compound; symmetry; system; theory; remark; result; experimental value
TaRu2; I41/amd; (001) surface, 6.0 Å film; r2SCAN+SOC; -; density of states within about 0.2 eV of the Fermi level 0.961 states/eV per atom; -
MgAgBi; F-43m; (110) surface, 7.0 Å film; PBEsol; doubtful; density of states within about 0.2 eV of the Fermi level 0.262 states/eV per atom; -
(11-20)-oriented rhombohedral As3Cd2KMg2 surface; R-3m; d_slab = 4.4 Å; r2SCAN; -; surface energy 0.49 J/m2; -
Zn3Ta2O8; C2/c; Cd substituting for Zn (site 1 of 2), 1 in 6; r2SCAN; -; "lattice constant a 8.932 Å; lattice constant b 8.430 Å; lattice constant c 9.624 Å; mean distance from the doped site to its 4 nearest neighbours 2.132 Å; change in volume per atom 3.417 %"; -
rutile-type F2Ni; -; Cu-on-Ni substitution, sublattice concentration 1/8; RS-DDH; doubtful; calculated widest gap near the Fermi level 4.367 eV; undoped F2Ni (P42/mnm): band gap 9.0 eV
hexagonal perovskite Ba5O15Ta4; -; Na-on-Ba substitution (site 1 of 3), sublattice concentration 1/5; PBEsol+SOC; doubtful; "net spin moment of the cell 0.532 μB; largest spin moment on one atom 0.040 μB"; -
monoclinic Cs2Sb2Sn; C2/c; Se-on-Sb substitution, sublattice concentration 1/12; r2SCAN+rVV10; doubtful: it includes the strain energy of another functional's geometry; substitution energy -0.76 eV; -
orthorhombic BiInSe3; Pnma; -; SevenNet-0 (machine-learned potential); -; volume 29.8 Å³/atom; -
rhombohedral CoFeNi3; R3m; -; PBEsol; without LO-TO splitting; highest zone-center phonon frequency 304 cm-1; -
tetragonal BiBrSr4Te2; I4/mmm; Se-on-Br substitution, sublattice concentration 1/4; r2SCAN; doubtful; "net spin moment of the cell 0.204 μB; largest spin moment on one atom 0.085 μB"; -
orthorhombic Al3As5Ga3P; Pmm2; Hg-on-Ga substitution (next to 3 As and 1 P), sublattice concentration 1/6; r2SCAN; doubtful; substitution energy 1.90 eV; -
(100)-oriented tetragonal CdK2S4Sn surface; I-42m; d_slab = 15.4 Å; MVS; -; calculated band gap 3.41 eV; bulk CdK2S4Sn (monoclinic): band gap 2.2 eV
(110)-oriented cubic Cs2F6IrK surface; Fm-3m; d_slab = 12.8 Å; BLYP; -; ionization energy 3.52 eV; -
triclinic AsMoP; P1; -; r2SCAN; -; calculated band gap 0.00 eV; -
tetragonal BrLaO; P4/nmm; -; HSE06; doubtful: it relaxed to a cell whose proportions differ from the given one's by over 8%; formation energy -3.24 eV/atom; -
(11-20)-oriented trigonal AuNi2Sn2 surface; P3m1; d_slab = 6.4 Å; SevenNet-0 (machine-learned potential); -; surface energy 0.75 J/m2; -